Computed values

Task: estimate the r2SCAN result for calcium vanadate fluoride [#2] (at 300 K).
Answer: lattice heat conductivity 1.1 W/(m·K), kL (no isotope scattering) 1.1 W/(m·K), κL at 100 nm grain size 1.1 W/(m·K), lattice thermal diffusivity 0.48 mm²/s, heat capacity at constant volume (Cv) 2.36 MJ/(m³ K) and heat-capacity-weighted phonon–phonon linewidth in per cent of frequency 6.4

Task: estimate the r2SCAN+rVV10 result for 4H-plumbous iodide [#186] (at 300 K).
Answer: lattice heat conductivity 0.70 W/(m·K), kL (no isotope scattering) 0.70 W/(m·K), κL at 100 nm grain size 0.57 W/(m·K), lattice thermal diffusivity 0.72 mm²/s, heat capacity at constant volume (Cv) 0.97 MJ/(m³ K) and heat-capacity-weighted phonon–phonon linewidth in per cent of frequency 4.7

Q: What does r2SCAN give for RbGdW2O8 [#15] (at 600 K)?
A: The κph ∥ a is 1.6 W/(m·K), the lattice contribution to the b-axis thermal conductivity is 1.4 W/(m·K) and the κL,c is 2.0 W/(m·K).

Task: estimate the r2SCAN result for Ca3ScRhO6 [#167] (at 600 K).
Answer: lattice heat conductivity 2.7 W/(m·K), kL (no isotope scattering) 2.7 W/(m·K), κL at 100 nm grain size 2.5 W/(m·K), lattice thermal diffusivity 0.85 mm²/s, heat capacity at constant volume (Cv) 3.22 MJ/(m³ K) and heat-capacity-weighted phonon–phonon linewidth in per cent of frequency 5.3

Task: estimate the r2SCAN result for HoNiSb [F-43m] (at 300 K).
Answer: lattice heat conductivity 9.9 W/(m·K), kL (no isotope scattering) 10 W/(m·K), κL at 100 nm grain size 6.6 W/(m·K), lattice thermal diffusivity 5.1 mm²/s, heat capacity at constant volume (Cv) 1.92 MJ/(m³ K) and heat-capacity-weighted phonon–phonon linewidth in per cent of frequency 0.97

Task: estimate the r2SCAN result for Gd2Sn2O7 [Fd-3m] (at 600 K).
Answer: lattice heat conductivity 2.4 W/(m·K), kL (no isotope scattering) 2.4 W/(m·K), κL at 100 nm grain size 1.9 W/(m·K), lattice thermal diffusivity 0.80 mm²/s, heat capacity at constant volume (Cv) 2.96 MJ/(m³ K) and heat-capacity-weighted phonon–phonon linewidth in per cent of frequency 6.6

Task: estimate the r2SCAN+rVV10 result for TiP2S8 [#118] (at 600 K).
Answer: κph ∥ a 0.98 W/(m·K), lattice contribution to the b-axis thermal conductivity 0.98 W/(m·K) and κL,c 0.51 W/(m·K)

Q: What does r2SCAN+U give for BaV(SO4)2 [#148] (at 600 K)?
A: The κph ∥ a is 1.8 W/(m·K), the lattice contribution to the b-axis thermal conductivity is 1.8 W/(m·K) and the κL,c is 1.3 W/(m·K).

Task: estimate the r2SCAN result for CuZnPtO4 [#74] (at 300 K).
Answer: lattice heat conductivity 30 W/(m·K), kL (no isotope scattering) 30 W/(m·K), κL at 100 nm grain size 12 W/(m·K), lattice thermal diffusivity 10 mm²/s, heat capacity at constant volume (Cv) 2.84 MJ/(m³ K) and heat-capacity-weighted phonon–phonon linewidth in per cent of frequency 0.87

Task: estimate the r2SCAN result for thiospinel manganese thiochromite (at 600 K).
Answer: lattice heat conductivity 8.4 W/(m·K), kL (no isotope scattering) 8.5 W/(m·K), κL at 100 nm grain size 4.9 W/(m·K), lattice thermal diffusivity 3.9 mm²/s, heat capacity at constant volume (Cv) 2.18 MJ/(m³ K) and heat-capacity-weighted phonon–phonon linewidth in per cent of frequency 1.3

Q: What does r2SCAN give for Mo5Ge3 [#140] (at 600 K) (remark: metallic, and in good metals electrons carry most of the heat; the lattice part leaves out scattering by electrons, so may be too high)?
A: The lattice heat conductivity is 4.2 W/(m·K), the kL (no isotope scattering) is 4.3 W/(m·K), the κL at 100 nm grain size is 3.4 W/(m·K), the lattice thermal diffusivity is 1.5 mm²/s, the heat capacity at constant volume (Cv) is 2.71 MJ/(m³ K) and the heat-capacity-weighted phonon–phonon linewidth in per cent of frequency is 1.6.

Task: estimate the r2SCAN result for SrGa2P2 [#166] (at 300 K).
Answer: κph ∥ a 12 W/(m·K), lattice contribution to the b-axis thermal conductivity 12 W/(m·K) and κL,c 9.8 W/(m·K)